Task: estimate the optB88-vdW result for the tetragonal Mg3Ir2Ag (110) surface (P4/mmm, tetragonal) (film thickness 4.5 Å) (remark: doubtful).
Answer: density of states within about 0.2 eV of the Fermi level 0.910 states/eV per atom

Task: estimate the PBEsol result for the (110) surface of Cu3GeO4 (Pmn21) (8.3 Å film) (remark: doubtful: the average over energy may be far from the value at the Fermi level itself, and can even change the other way).
Answer: density of states within about 0.2 eV of the Fermi level 0.369 states/eV per atom

Task: estimate the r2SCAN result for the tetragonal Fe3PtNi2 (110) surface (P4/mmm, tetragonal) (film thickness 3.6 Å).
Answer: density of states within about 0.2 eV of the Fermi level 0.861 states/eV per atom and largest spin moment on one atom 3.305 μB

Task: estimate the HSE06 result for the (110) surface of HfTiCu (P4/nmm) (8.6 Å film).
Answer: density of states within about 0.2 eV of the Fermi level 0.805 states/eV per atom